Calculated properties

## β-Si3N4(0001) with 6.0 OH and 6.0 NH per nm², carrying the product of O-H* + Ru(cymene)(chd) → O-Ru(cymene)(chd·H)*, H2 adsorbed, 1.50 nm² surface unit cell
r2SCAN+rVV10 results
remark: the slab has a lower form
shortest distance from the molecule's H to the surface's O: 2.59 Å
net Bader charge of the adsorbed molecule: 0.00 e

## amorphous SiO2 with 4.1 OH per 100 Å² of surface, bis(cyclopentadienyl)nickel adsorbed on a full inhibitor layer of (dimethylamino)trimethylsilane (bound by SiMe3(NMe2) + H* → SiC3H9* + C2H7N; 2.8 per nm²), 1.45 nm² surface unit cell
r2SCAN+rVV10 results
remark: one patch of a glass that a learned potential made; the slab has a lower form
shortest distance from the molecule's H to the surface's O: 2.51 Å
height of the precursor's Ni above the undisturbed layer's top heavy atom: 1.6 Å
net Bader charge of the adsorbed molecule: 0.01 e

## 4H-SiC(0001), with one OH on each top Si atom, bis(cyclopentadienyl)ruthenium adsorbed, 0.98 nm² cell
r2SCAN+rVV10 results
remark: on the hexagonally stacked one of this polytype's two terraces
shortest distance from the molecule's H to the surface's O: 2.34 Å
net Bader charge of the adsorbed molecule: 0.01 e

## amorphous WO3 with 4.1 OH per nm² (a model of tungsten's native oxide), carrying the product of MoO2(acac)2 → MoO2(acac)* + acac*, H2 adsorbed, 1.46 nm² surface unit cell
r2SCAN+rVV10 results
remark: one patch of a glass that a learned potential made; the precursor's own reaction is doubtful
shortest distance from the molecule's H to the surface's O: 2.63 Å
net Bader charge of the adsorbed molecule: 0.00 e